Relaxed structures from a DFT study of one Re atom on free-standing graphene with a divacancy rebuilt as three pentagons and three heptagons

They can include metastable forms and reference structures, such as a clean host or a free molecule. Learned potentials proposed many of the starting structures, and made any amorphous part.

A slab (C70Re, net moment 1 μB), relaxed in r2SCAN+rVV10:
71
Lattice="14.7285 0 0 -7.3642 12.7552 0 0 0 14" pbc="T T F"
C 7.351 12.735 5.993
C 7.194 10.032 6.238
C 5.088 11.248 6.238
C 6.612 11.454 6.23
C 3.748 0.699 6.288
C 6.209 0.703 6.286
C 8.695 0.706 6.274
C 11.237 0.717 6.273
C 2.446 1.227 6.267
C 13.985 1.279 6.322
C 4.962 1.405 6.284
C 7.44 1.408 6.278
C 9.942 1.416 6.278
C 12.439 1.504 6.292
C -0.162 2.733 6.267
C 2.369 2.66 6.256
C 4.902 2.805 6.271
C 7.384 2.831 6.276
C 9.843 2.841 6.286
C 12.243 2.895 6.299
C 1.117 3.383 6.256
C 3.618 3.432 6.26
C 6.137 3.526 6.27
C -1.271 3.597 6.288
C 8.6 3.551 6.279
C 11.025 3.593 6.295
C 1.161 4.85 6.26
C 3.627 4.867 6.257
C 6.122 4.938 6.266
C -1.266 5.001 6.284
C 8.578 4.978 6.275
C 11.009 5.024 6.288
C -0.024 5.649 6.271
C 2.399 5.576 6.257
C 4.862 5.602 6.261
C -2.498 5.73 6.286
C 7.347 5.673 6.268
C 9.782 5.739 6.278
C 2.418 7.013 6.261
C 4.867 7.021 6.264
C -2.503 7.149 6.278
C -0.017 7.079 6.27
C 7.34 7.102 6.263
C 9.762 7.177 6.271
C 3.645 7.726 6.264
C -1.243 7.812 6.276
C 1.213 7.772 6.266
C 6.098 7.75 6.264
C -3.738 7.884 6.274
C 8.523 7.905 6.262
C -1.227 9.224 6.279
C 1.236 9.201 6.267
C 3.661 9.157 6.264
C 6.089 9.152 6.254
C -3.748 9.319 6.278
C 8.477 9.372 6.253
C -2.464 9.946 6.286
C 0.02 9.919 6.275
C 2.478 9.909 6.263
C 4.879 9.851 6.254
C -5 10.092 6.273
C -2.403 11.346 6.295
C 0.077 11.342 6.278
C 2.582 11.335 6.261
C -4.92 11.525 6.292
C -1.155 12.047 6.288
C 1.332 12.044 6.271
C 3.875 12.029 6.253
C -3.617 12.052 6.299
C -5.887 12.752 6.322
Re 0.107 0.188 8.007

A slab (C70Re, net moment 1 μB), relaxed in r2SCAN+rVV10:
71
Lattice="14.7285 0 0 -7.3642 12.7552 0 0 0 14" pbc="T T F"
C -0.004 0.004 5.993
C -0.742 1.284 6.237
C 12.462 1.491 6.248
C -0.16 2.707 6.247
C 3.757 0.687 6.293
C 6.219 0.692 6.282
C 8.706 0.695 6.27
C 11.25 0.71 6.258
C 2.454 1.214 6.288
C 4.971 1.393 6.288
C 7.45 1.397 6.275
C 9.956 1.405 6.267
C 2.375 2.647 6.27
C 4.91 2.793 6.28
C 7.394 2.82 6.275
C 9.852 2.83 6.273
C 12.253 2.888 6.271
C 1.123 3.367 6.256
C 3.626 3.42 6.272
C 6.146 3.515 6.275
C 8.61 3.538 6.274
C -1.266 3.587 6.271
C 11.035 3.582 6.281
C 1.168 4.835 6.266
C 3.636 4.855 6.268
C 6.131 4.927 6.272
C -1.257 4.988 6.281
C 8.587 4.966 6.273
C 11.019 5.013 6.282
C -0.015 5.637 6.274
C 2.407 5.562 6.269
C 4.871 5.59 6.272
C -2.488 5.718 6.282
C 7.357 5.66 6.271
C 9.792 5.726 6.274
C 2.427 7 6.275
C 4.876 7.009 6.278
C -2.493 7.137 6.275
C -0.007 7.066 6.275
C 7.35 7.09 6.27
C 9.773 7.163 6.267
C 3.654 7.715 6.281
C 6.108 7.738 6.278
C -1.233 7.801 6.275
C 1.223 7.761 6.276
C -3.727 7.872 6.268
C 8.535 7.889 6.264
C 3.67 9.145 6.288
C 6.103 9.142 6.281
C -1.217 9.212 6.274
C 1.245 9.188 6.277
C -3.737 9.307 6.266
C 8.491 9.356 6.258
C 4.889 9.844 6.291
C -2.453 9.934 6.273
C 0.03 9.908 6.275
C 2.489 9.898 6.281
C 7.211 10.006 6.264
C -4.986 10.079 6.259
C 5.084 11.235 6.288
C -2.393 11.334 6.281
C 0.085 11.331 6.275
C 2.588 11.324 6.274
C -4.909 11.512 6.265
C 6.63 11.46 6.319
C -3.607 12.04 6.283
C -1.146 12.036 6.281
C 1.34 12.033 6.271
C 3.882 12.021 6.272
C -5.877 12.742 6.32
Re 7.48 12.549 8.007

A slab (C70Re), relaxed in r2SCAN+rVV10:
71
Lattice="14.7285 0 0 -7.3642 12.7552 0 0 0 14" pbc="T T F"
C 0.024 0.044 5.947
C 9.842 2.836 5.95
C 12.249 2.89 5.948
C 11.029 3.583 5.948
C -2.467 9.942 5.95
C -2.414 11.345 5.948
C -3.624 12.054 5.948
C 3.747 0.693 5.952
C 6.205 0.701 5.952
C 8.695 0.703 5.953
C 11.24 0.715 5.951
C 2.434 1.207 5.958
C 13.977 1.286 5.957
C 4.961 1.4 5.954
C 7.439 1.405 5.953
C 9.945 1.41 5.951
C 12.473 1.487 5.95
C 2.361 2.646 5.962
C -0.174 2.712 5.958
C 4.901 2.798 5.96
C 7.384 2.825 5.956
C 1.108 3.369 5.962
C 3.611 3.421 5.964
C 6.135 3.518 5.961
C 8.603 3.542 5.954
C -1.276 3.593 5.952
C 1.154 4.839 5.964
C 3.621 4.855 5.968
C 6.118 4.931 5.965
C -1.27 4.998 5.954
C 8.58 4.971 5.958
C 11.01 5.015 5.95
C -0.03 5.645 5.96
C 2.391 5.564 5.968
C 4.858 5.59 5.968
C -2.498 5.725 5.952
C 7.346 5.663 5.964
C 9.783 5.727 5.954
C 2.41 7.003 5.968
C 4.862 7.01 5.967
C -2.505 7.147 5.953
C -0.023 7.074 5.961
C 7.339 7.091 5.967
C 9.762 7.167 5.957
C 3.637 7.716 5.967
C 6.091 7.734 5.965
C -1.248 7.809 5.956
C 1.209 7.766 5.965
C -3.741 7.883 5.953
C 8.527 7.889 5.965
C 3.65 9.143 5.965
C 6.083 9.139 5.953
C -1.237 9.223 5.954
C 1.229 9.195 5.964
C -3.754 9.319 5.951
C 8.495 9.361 5.961
C 4.87 9.839 5.953
C 0.012 9.917 5.958
C 2.469 9.903 5.967
C 7.202 10.015 5.964
C -5.003 10.093 5.951
C 5.07 11.246 5.963
C 0.066 11.337 5.955
C 2.566 11.331 5.965
C -4.951 11.547 5.95
C 6.618 11.466 6.018
C -1.165 12.044 5.95
C 1.323 12.039 5.958
C 3.857 12.038 5.961
C -5.877 12.749 5.957
Re 6.378 11.049 8.053

A slab (C70Re, net moment 1 μB), relaxed in r2SCAN+rVV10:
71
Lattice="14.7285 0 0 -7.3642 12.7552 0 0 0 14" pbc="T T F"
C 14.726 0 5.992
C 1.476 0.001 6.23
C 2.417 1.216 6.237
C -4.946 11.54 6.237
C 3.732 0.698 6.253
C 6.189 0.706 6.264
C 8.674 0.709 6.258
C 11.215 0.723 6.258
C 13.967 1.282 6.321
C 4.942 1.407 6.263
C 7.42 1.411 6.262
C 9.922 1.419 6.262
C 12.417 1.506 6.268
C -0.183 2.733 6.292
C 2.347 2.657 6.251
C 4.882 2.807 6.262
C 7.365 2.834 6.267
C 9.823 2.844 6.273
C 12.224 2.898 6.289
C 1.099 3.381 6.272
C 3.596 3.43 6.26
C 6.116 3.528 6.268
C -1.29 3.599 6.3
C 8.58 3.553 6.272
C 11.005 3.596 6.287
C 1.142 4.852 6.276
C 3.607 4.867 6.27
C 6.103 4.941 6.276
C -1.286 5.003 6.296
C 8.559 4.981 6.278
C 10.989 5.027 6.288
C 2.379 5.577 6.273
C 4.842 5.604 6.278
C -2.517 5.733 6.289
C -0.043 5.65 6.286
C 7.328 5.674 6.281
C 9.763 5.741 6.28
C 2.399 7.015 6.278
C 4.847 7.023 6.289
C -0.036 7.082 6.279
C 7.321 7.105 6.287
C -2.522 7.152 6.278
C 9.744 7.178 6.275
C 3.625 7.729 6.286
C -1.261 7.815 6.275
C 1.195 7.775 6.276
C 6.078 7.752 6.296
C -3.758 7.888 6.271
C 8.506 7.904 6.278
C -1.247 9.227 6.268
C 1.216 9.202 6.271
C 3.641 9.16 6.285
C 6.074 9.157 6.3
C -3.768 9.325 6.261
C 8.463 9.374 6.273
C -2.482 9.949 6.263
C 0.001 9.921 6.266
C 2.459 9.912 6.272
C 4.859 9.857 6.288
C 7.181 10.022 6.292
C -5.017 10.099 6.252
C 5.053 11.249 6.267
C -2.422 11.348 6.263
C 0.056 11.344 6.262
C 2.558 11.337 6.261
C 6.602 11.474 6.32
C 1.31 12.047 6.258
C 3.85 12.033 6.257
C -3.632 12.057 6.253
C -1.175 12.05 6.264
Re 7.125 12.753 8.008

A slab (C70Re, net moment 3 μB), relaxed in r2SCAN+rVV10:
71
Lattice="14.7285 0 0 -7.3642 12.7552 0 0 0 14" pbc="T T F"
C 3.841 0.711 5.976
C 6.201 0.718 5.994
C 5.002 1.449 5.99
C -2.362 11.307 5.99
C -3.524 12.046 5.975
C -1.164 12.037 5.996
C 2.576 1.228 6.222
C 7.379 1.446 6.173
C 4.922 2.851 6.178
C -2.443 9.905 6.178
C 0.015 11.309 6.177
C -4.787 11.529 6.219
C 7.354 2.876 6.282
C 3.649 3.471 6.333
C 6.129 3.589 6.28
C -1.235 9.167 6.283
C -3.715 9.285 6.331
C -0.012 9.88 6.287
C 1.788 0.002 6.375
C 8.562 0.715 6.355
C 2.428 2.67 6.389
C 6.114 5.006 6.446
C -1.251 7.75 6.449
C -4.938 10.086 6.385
C 1.197 12.04 6.357
C 8.555 3.596 6.468
C 3.646 4.906 6.482
C 8.552 5.023 6.53
C 4.868 5.673 6.525
C 7.329 5.747 6.526
C -0.035 7.008 6.531
C -2.495 7.083 6.524
C 1.187 7.733 6.538
C -3.72 7.85 6.479
C 1.191 9.16 6.475
C 9.732 1.44 6.622
C 9.758 2.864 6.629
C 1.186 3.378 6.605
C 1.188 4.832 6.602
C -0.038 5.575 6.63
C 2.41 5.59 6.564
C 9.778 5.726 6.598
C 2.414 7.029 6.605
C 7.327 7.181 6.625
C 9.775 7.166 6.558
C 8.551 7.924 6.597
C 8.55 9.379 6.6
C 2.392 9.891 6.636
C 2.368 11.315 6.626
C -1.275 4.886 6.73
C 10.996 4.974 6.687
C -2.496 5.654 6.668
C 4.869 7.102 6.669
C 3.631 7.781 6.692
C 6.088 7.87 6.728
C 0.513 0 6.817
C -0.065 2.668 6.844
C 10.984 3.543 6.788
C 3.62 9.212 6.794
C 7.297 10.088 6.839
C -1.286 3.455 6.905
C 6.078 9.3 6.903
C 10.875 0.716 6.95
C 12.187 2.776 7.01
C 4.822 9.979 7.012
C 3.511 12.039 6.952
C -0.186 1.261 7.096
C 7.177 11.496 7.089
C 12.067 1.369 7.261
C 4.703 11.385 7.265
Re 13.398 0.001 8.025

A slab (C70Re, net moment 3 μB), relaxed in r2SCAN+rVV10:
71
Lattice="14.7285 0 0 -7.3642 12.7552 0 0 0 14" pbc="T T F"
Re 13.379 0.001 5.973
C 12.059 1.368 6.757
C 4.694 11.386 6.753
C -0.19 1.262 6.884
C 7.173 11.495 6.891
C 12.181 2.776 7.001
C 4.816 9.979 6.999
C 10.871 0.716 7.083
C -0.07 2.668 7.144
C -1.291 3.455 7.094
C 6.073 9.3 7.095
C 7.293 10.088 7.149
C 3.506 12.039 7.082
C 0.51 -0.001 7.159
C 10.979 3.542 7.229
C 3.615 9.213 7.223
C -1.28 4.886 7.27
C 10.991 4.974 7.321
C -2.5 5.654 7.335
C 4.864 7.102 7.333
C 3.626 7.781 7.316
C 6.084 7.87 7.271
C 9.728 1.44 7.415
C 9.754 2.864 7.398
C 1.182 3.378 7.383
C 1.183 4.832 7.392
C -0.043 5.575 7.369
C 2.406 5.59 7.435
C 9.773 5.726 7.408
C 2.409 7.029 7.402
C 7.322 7.18 7.373
C 9.77 7.166 7.44
C 8.547 7.924 7.397
C 8.546 9.379 7.388
C 2.388 9.891 7.392
C 2.364 11.315 7.411
C 3.641 4.906 7.516
C 8.547 5.023 7.481
C 4.864 5.673 7.476
C 7.324 5.747 7.48
C -0.039 7.008 7.475
C -2.5 7.083 7.477
C 1.182 7.733 7.475
C -3.724 7.85 7.52
C 1.186 9.159 7.548
C 1.785 0.001 7.603
C 2.424 2.67 7.598
C 8.551 3.596 7.554
C 6.109 5.006 7.56
C -1.256 7.75 7.558
C -4.942 10.087 7.602
C 8.558 0.716 7.683
C 7.349 2.876 7.741
C 3.644 3.471 7.663
C 6.124 3.589 7.732
C -1.24 9.167 7.73
C -3.72 9.286 7.666
C -0.017 9.879 7.737
C 1.194 12.039 7.681
C 2.572 1.228 7.763
C 4.917 2.851 7.828
C -2.448 9.905 7.828
C -4.792 11.529 7.766
C 7.374 1.446 7.856
C 0.01 11.309 7.853
C 3.834 0.711 8.02
C 6.194 0.719 8.027
C 4.996 1.45 8.018
C -2.368 11.307 8.018
C -3.531 12.046 8.021
C -1.17 12.037 8.026
